DFT results

PET-OMAD-S (machine-learned potential) predicts that hexagonal tungsten trioxide in No. 191 has an energy relative to the Im-3 structure of 3.66 meV/atom.